orthorhombic ZnTaNbO<sub>6</sub> (P2<sub>1</sub>2<sub>1</sub>2) was studied in r²SCAN+SOC, where its spin-splitting energy ΔE (VB) equals 11 meV and its spin splitting Δ<sub>CB</sub> equals 41 meV. orthorhombic NbCrFe (Amm2) was studied in r²SCAN, where its μ<sub>0M</sub> equals 0.12 T and its DOS spin polarization at E<sub>F</sub> equals -18 %. Within r²SCAN, CaPdAu2 (R-3m) is found to have a ΔE<sub>f</sub> of -0.63 eV atom⁻¹. Within r²SCAN, shandite-type Co<sub>3</sub>In<sub>2</sub>S<sub>2</sub> is found to have a centre of gravity of the occupied S 3p states with respect to the Fermi energy of -4.37 eV. Within r²SCAN, monoclinic PdAu<sub>4</sub>In (C2/m) is found to have a Pd 4d contribution to N(E<sub>F</sub>) in states per eV per Pd atom of 0.29, an Au 5d contribution to N(E<sub>F</sub>) in states per eV per Au atom of 0.091, an In 5s contribution to N(E<sub>F</sub>) in states per eV per In atom of 0.13 and an In 5p contribution to N(E<sub>F</sub>) in states per eV per In atom of 0.41. Within r²SCAN+rVV10, Ag2GeSbSe4 (Pmn21) is found to have a density of states at the Fermi energy of 0.41 per eV per atom. orthorhombic La<sub>4</sub>CoInBi (Cmcm) was studied in r²SCAN, where its Re ε<sub>r</sub> at 633 nm wavelength equals 2.1 and its Im(ε) at 633 nm equals 15. Cs2NaCo(CN)6 (P21/c) was studied in r²SCAN, where its hole effective mass m<sub>h</sub>* at 13° from [100] equals 16 mₑ, its hole effective mass along b equals 16 mₑ and its hole effective mass at 13° from the c* axis equals 19 mₑ. monoclinic Na<sub>3</sub>Sc(BO<sub>3</sub>)<sub>2</sub> (P2<sub>1</sub>/c) was studied in r²SCAN, where its pressure coefficient of the band gap dE_g/dP equals 125 meV/GPa, its theoretical bandgap volume deformation potential α<sub>V</sub> equals -7.83 eV, its theoretical V(∂E<sub>g</sub>^dir/∂V) equals -7.83 eV and its bulk modulus B equals 62.8 GPa. Within r²SCAN, Ag2Zn9Ga (P4/mmm) is found to have a theoretical energy gap of 0.00 eV. orthorhombic K<sub>2</sub>SrF<sub>4</sub> (Pbam) was studied in HSE06, where its theoretical lowest direct bandgap equals 8.11 eV and its theoretical E<sub>g</sub> (with SOC) equals 8.09 eV. Within r²SCAN, tetragonal InGa<sub>6</sub> (P4/nbm) is found to have a color coordinate L* of 94, a CIELAB a* of 0.00, a CIELAB b* of 0.00 and a metric chroma C*<sub>ab</sub> of 0.00. Within r²SCAN shifted to the HSE06 gap, Ba2CaOsN4 (Pmmn) is found to have a refractive index at 589 nm for light polarized along a of 1.54, a n (E ∥ b, λ = 589 nm) of 2.42 and a refractive index at 589 nm for light polarized along c of 3.15. Within r²SCAN, tetragonal FePdOTe (P4/nmm) is found to have an abs(m<sub>spin</sub>) on Fe (SOC) of 3.53 Bohr magnetons. Within r²SCAN, V4Cr2Al3C3 (C2/c) is found to have a B<sub>0</sub> of 165 GPa. Within r²SCAN+rVV10, rhombohedral AgCdTeBr (R3m) is found to have a closest Ag–Te contact distance of 2.71 angstrom and a closest Cd–Br contact distance of 2.73 angstrom. Within r²SCAN, tetragonal La<sub>3</sub>VN<sub>5</sub> (I4/mcm) is found to have a logarithmic derivative of the magnetic moment with respect to volume of 1.11 and a bulk modulus B of 132 GPa. tetragonal RbGa<sub>2</sub>Bi<sub>2</sub> (I4/mmm) was studied in r²SCAN+rVV10, where its volume-normalized absorption cross section of a small nanosphere in water (400–700 nm) equals 13 μm²/μm³ and its volume-normalized absorption cross section of a small nanosphere in water (700–1350 nm) equals 6.6 μm²/μm³. monoclinic La<sub>4</sub>SiTeSe<sub>2</sub> (P2/m) was studied in r²SCAN+rVV10, where its interband contribution to ε<sub>2</sub> at 0.5 eV equals 14, its interband contribution to ε<sub>2</sub> at 0.75 eV equals 6.2, its interband contribution to ε<sub>2</sub> at 1 eV equals 3.7, its interband contribution to ε<sub>2</sub> at 1.25 eV equals 3.9, its interband contribution to ε<sub>2</sub> at 1.5 eV equals 6.1 and its interband contribution to ε<sub>2</sub> at 2 eV equals 5.6. Within r²SCAN+rVV10, Sn6As5 (C2/m) is found to have a Re ε<sub>r</sub> at 633 nm wavelength of -12 and an Im(ε) at 633 nm of 35. face-centered cubic zirconium was studied in r²SCAN, where its number of electrons per f.u. not assigned to any atom equals 0.03. Co3P2 (P-4m2) was studied in r²SCAN, where its Re ε<sub>r</sub> at 633 nm wavelength equals 6.9 and its Im(ε) at 633 nm equals 27. rhombohedral Rb<sub>2</sub>KAg<sub>3</sub>As<sub>2</sub> (R-3m) was studied in r²SCAN+rVV10, where its rubidium 4p occupation number per atom equals 6.0, its Rb 4p-band center vs. VBM (occupied states) equals -11.35 eV, its potassium 3p occupation number per atom equals 6.0, its K 3p-band center vs. VBM (occupied states) equals -14.91 eV, its silver 4d occupation number per atom equals 9.8 and its Ag 4d-band center vs. VBM (occupied states) equals -3.88 eV. orthorhombic CaAg<sub>7</sub>Al<sub>5</sub> (Imm2) was studied in r²SCAN, where its bare conduction-electron plasma energy E<sub>p</sub> equals 4.38 eV, its lowest bare plasma energy over all polarisations equals 3.74 eV, its lowest-energy plasmon equals 8.70 eV, its plasmonic quality factor −ε<sub>1</sub>/ε<sub>2</sub> at 633 nm equals 0.54, its solar absorptance α<sub>s</sub> (opaque) equals 30 % and its light transmittance τ<sub>v</sub> of a 10 nm layer equals 20 %. Within r²SCAN, tetragonal rhodium monoxide (P4<sub>2</sub>/mmc) is found to have a ΔE<sub>f</sub> of -0.67 eV atom⁻¹. Experimentally, RhO (phase not stated) has a formation enthalpy of -21.7 kcal/mol (298 K). Within r²SCAN, tetragonal Ca<sub>2</sub>IrPd<sub>3</sub>Si<sub>4</sub> (P-4m2) is found to have an interband contribution to ε<sub>2</sub> at 3 eV of 7.5 and an interband contribution to ε<sub>2</sub> at 5 eV of 6.3. Within r²SCAN+rVV10, monoclinic Na<sub>2</sub>NpTe<sub>3</sub> (C2/m) is found to have a closest Np–Te contact distance of 3.05 angstrom and a closest Na–Te contact distance of 3.13 angstrom. orthorhombic FrCeZnTe₃ (Cmcm) was studied in r²SCAN+rVV10, where its largest magnetic moment from the spin density integrated over an atomic sphere equals 1.05 Bohr magnetons. Within r²SCAN, monoclinic Y<sub>6</sub>AsP<sub>2</sub>Se<sub>3</sub> (C2/m) is found to have a theoretical energy gap of 0.00 eV. Within r²SCAN+rVV10, triclinic C<sub>13</sub>H<sub>10</sub>N<sub>2</sub>O<sub>3</sub> (P-1) is found to have a CBM effective mass of 6.20 mₑ. Within HSE06, monoclinic K<sub>2</sub>WF<sub>6</sub> (C2/m) is found to have a theoretical lowest direct bandgap of 2.16 eV. Within r²SCAN, RbYHgO3 (P21/m) is found to have a ΔE<sub>f</sub> of -2.15 eV atom⁻¹.